DFT results

At the HSE06 on r2SCAN+rVV10 geometries level, polar orthorhombic (Pca21) Hf0.5Zr0.5O2 with Ca on 6.25% of the cation sites and compensating vacancies on 3.12% of the O sites (clamped to the polar phase's (111) plane at -2% biaxial strain, in its own lowest orientation, one quasi-random Hf15Zr15Ca2O62 cell) (remark: not checked against measurements) shows a HOMO energy relative to the polar Pca2_1 film, anion-aligned of 0.00 eV and an anion-aligned conduction band edge, with the polar Pca21 film's conduction band edge as zero of 0.00 eV.